First-principles data

transition-state theory on optB88-vdW//r2SCAN+rVV10 gives the reaction [C5H9O2]* + Ru(tmm)(CO)3 → [C5H9O2]Ru(tmm)(CO)2* + CO (Ru(tmm)(CO)3 = tricarbonyl(trimethylenemethane)ruthenium) at a full inhibitor layer of pivalic acid (bound by tBuCOOH + OH* → C5H9O2* + H2O; 2.8 per nm²) on amorphous SiO2 surface bearing 4.1 OH groups per nm² (1.45 nm² periodic slab, gas held at 10 Pa) (remark: not checked against measurements; an unconfirmed saddle; one patch of a glass that a learned potential made; the slab has a lower form; with estimated vibrations) an Arrhenius activation energy at 250 °C, relative to the adsorbed state of 1.99 eV, a log10 of the forward rate constant from the adsorbed state (s⁻¹) at 250 °C of -7.2, a log10 of the rate constant of the reverse reaction in s⁻¹ at 250 °C of 9.3 and a lg of the reactive collision probability at the surface at 250 °C of -17.3.
PBEsol on HSE06 geometries predicts that Ti on Hf's site next to a vacancy of O in monoclinic HfO2 (space group P21/c) (charge 0, spin 1, on the O site with 3 Hf at a mean 2.08 Å, about C1 symmetry, nucleus: Ti with 6 O at 2.04 to 2.26 Å, part of the defect and with the most spin) (remark: not checked against measurements; the sign means little, as η is near 1) has an e²qQ/h of ⁴⁷Ti of -33.6 MHz.
r²SCAN gives a single silicon adatom on the silicon-terminated (001) face of MnP-structured RhSi (bulk-truncated surface, most stable termination) (remark: not checked against measurements; its lowest form is Si vacancy plus 2 × Si adatom; a lower form of the defect may exist; this ideal face wouldn't be stable in equilibrium) a Vineyard hopping prefactor ν, [010] direction of 31 THz and an absolute value of the imaginary vibrational frequency at the transition state, along [010] of 4.4 THz.
r2SCAN+rVV10//rev-vdW-DF2 predicts that the reaction of adsorbed Si3H8 with adsorbed F to form adsorbed SiH3SiH2SiH2 and adsorbed HF on the Si-terminated (112) surface of WSi2 in the tetragonal structure (remark: the same calculation in rev-vdW-DF2 missed its lab check) has an Ea relative to separately adsorbed reactants of 2.03 eV.
r2SCAN ΔSCF predicts that an O atom (of a hydroxyl; neighbours Zn at 1.94 Å (which has 4 O), In at 2.15 Å (5 O); H at 0.971 Å; 0.97 Å from the defect) at an O vacancy holding two H (charge +2; as one H on metal and a hydroxyl; the missing O was bonded to 1 In, 1 Ga and 2 Zn; nearest metals Ga at 1.8 Å, Zn at 2.1 Å, In at 2.5 Å, Zn at 2.9 Å and Zn at 3.5 Å) in amorphous In-Ga-Zn oxide (In:Ga:Zn = 4:2:3) (remark: a learned potential made the glass; without the cell's charged background, about 0.2 eV higher per unit of positive charge) has an O 1s BE shift vs. mean O BE of the defect-free film of 2.10 eV.
r²SCAN gives an H atom (neighbours Ga at 1.56 Å (which has 3 O); nearest O at 2.65 and 2.67 Å) at an O vacancy holding two H (charge 0; as two H on metals; the missing O was bonded to 1 Ga and 2 Zn; nearest metals Ga at 1.8 Å, Zn at 2.0 Å, Zn at 2.8 Å, In at 2.9 Å and Ga at 3.7 Å) in InGaZnO4 (amorphous, low density, 4.75 g/cm³) (remark: such values missed their lab check, which had only other elements; a learned potential made the glass) a ²H quadrupole coupling constant C_Q of 0.074 MHz and an EFG asymmetry parameter η of 0.02.
binary-encounter-Bethe (BEB) theory on Hartree-Fock orbitals with an ωB97M-V threshold predicts that gaseous HfCl2(NH2) (name: amidodichlorohafnium) (remark: not checked against measurements; Hartree-Fock's electronic state may differ from DFT's) has a k_ion (Maxwellian electrons, kBT = 2 eV) of 5.7e-16 m³/s, a k_ion (Maxwellian electrons, kBT = 3 eV) of 3.6e-15 m³/s, a k_ion (Maxwellian electrons, kBT = 5 eV) of 2e-14 m³/s and a k_ion (Maxwellian electrons, kBT = 10 eV) of 9.7e-14 m³/s.
r2SCAN+rVV10 gives polar orthorhombic (Pca21) HfO2 with La on 6.25% of the cation sites, Al on 6.25% of the cation sites and compensating vacancies on 3.12% of the O sites (stress-free, one quasi-random Hf28La2Al2O62 cell, single domain, axis 1 the long one and 3 along the polarization as counted from fluorite) (remark: not checked against measurements; the polar phase is strongly distorted) a stiffness matrix element C11 of 307 GPa, a stiffness matrix element C22 of 363 GPa, a stiffness matrix element C33 of 373 GPa, a stiffness matrix element C23 of 128 GPa, a stiffness matrix element C13 of 99 GPa and a stiffness matrix element C12 of 122 GPa.
r2SCAN+rVV10 gives Si0.5Ge0.5(100), with OH on each dimer's Si and H on its Ge, on alternate sides of the row, after replacing 3.3 OH per nm² by Cl (1.23 nm² cell) (remark: from a provisional projection; one random arrangement of the alloy) a bond-averaged ICOHP before surface treatment for the surviving backbonds to Ge and Si of a surface Si atom to which the treatment attaches 1 Cl of -5.37 eV and a ⟨ICOHP⟩ after modification (intact back bonds to Ge and Si, surface Si with 1 added Cl) of -5.29 eV.
RPBE//rev-vdW-DF2 predicts that c-[C(C(CH)(CH2))CCHC(CH3)CHCH]* + O* → c-[C(C(CH)(CH2))CCHC(CH2)CHCH]* + OH* on Ru(10-15) (remark: not checked against measurements) has a ΔrE for separately adsorbed species of 0.06 eV.
transition-state theory on optB88-vdW//r2SCAN+rVV10 predicts that the reaction MoO2(acac)2 → C10H13MoO6* + H* (by C-H scission; MoO2(acac)2 = bis(acetylacetonato)dioxomolybdenum) on Mo (110), bare (1.54 nm² periodic slab, gas held at 10 Pa) (remark: r2SCAN+rVV10 missed its lab check on sticking probabilities; other bonds change too; the adsorbed molecule has a nearly broken bond) has a common logarithm of the net per-site reaction rate in s⁻¹ at 150 °C, competition from other reactions ignored of 4.2, a common logarithm of the net per-site reaction rate in s⁻¹ at 250 °C, competition from other reactions ignored of 4.1, a common logarithm of the net per-site reaction rate in s⁻¹ at 350 °C, competition from other reactions ignored of 4.1 and a common logarithm of the net per-site reaction rate in s⁻¹ at 450 °C, competition from other reactions ignored of 4.0.
scalar-relativistic ωB97M-V gives an isolated pair of neutral Si and Ge atoms (lowest electronic state found, relative to the separate atoms) (remark: not checked against measurements) a pair interaction energy at an interatomic distance of 1.8 Å of -0.659 eV and a pair interaction energy at an interatomic distance of 2 Å of -2.363 eV.